cubic LiScC (lithium scandium carbide) (space group F-43m) was studied in GGA-PBEsol, where its wavenumber of the lowest-lying optical phonon at the Brillouin zone centre (negative if imaginary) equals 461.2 1/cm, its isotropic average of the lattice thermal conductivity tensor at 300 K equals 46.66 W/(m K), its directionally averaged lattice thermal conductivity at 300 K without isotope scattering equals 47.63 W/(m K) and its birefringence (ne − no) equals 0.000. NbSnS2Se2 (space group P-6m2) was studied in LDA, where its wavenumber of the lowest-lying optical phonon at the Brillouin zone centre (negative if imaginary) equals 39.86 1/cm. MgPb4Se3S2 (space group Immm) was studied in GGA-PBEsol, where its K0 equals 57 GPa. trigonal TiWP2 (titanium tungsten phosphide) (space group P-3m1) was studied in optB88-vdW, where its electronic DOS in a window of about ±0.2 eV centered on the Fermi energy equals 0.474 states/eV per atom and its average vF equals 3.128 10⁵ m/s. Within GGA-PBEsol, hexagonal TaZrB4 (tantalum zirconium boride) (space group P6/mmm) is found to have an elastic tensor component C33 of 474.2 GPa, an elastic tensor component C44 of 259.4 GPa, a Poisson's ratio νH in the Hill approximation of 0.178, a polycrystalline longitudinal elastic wave velocity vl of 8.050 km/s, a vt (polycrystal) of 5.040 km/s and a Debye characteristic temperature from elastic data of 779.7 K. Sc3InN4 (space group P-43m) was studied in SCAN+rVV10, where its E_mix (ref. InN and ScN, both F-43m) equals -1.369 meV atom⁻¹. trigonal ordered In0.25Al0.75As (space group P3m1) was studied in DSH, where its computed Eg^dir equals 2.003 eV. triclinic Sr3Hf3Sb2P4 (space group P-1) was studied in MS0 (remark: doubtful: it includes the strain energy of another functional's geometry), where its formation energy equals -1.04 eV atom⁻¹. Within PET-OMat-S (machine-learned potential), monoclinic Sc2In2GaN5 (scandium indium gallium nitride) (space group C2/m) is found to have a wavenumber of the lowest-lying optical phonon at the Brillouin zone centre (negative if imaginary) of 93.32 1/cm. Within WC, Ti3GaC (space group Pm-3m) is found to have a volume per atom of 14.1 Å³/atom. rhombohedral Ga4Al3NAs6 (space group R3m) was studied in PET-MAD-S 1.6 (machine-learned potential), where its volume per atom equals 21.0 Å³/atom. Within PET-OMAD-S (machine-learned potential), tetragonal Cs2MgGeTe4 (space group I-42m) is found to have a wavenumber of the lowest-lying optical phonon at the Brillouin zone centre (negative if imaginary) of 39.95 1/cm.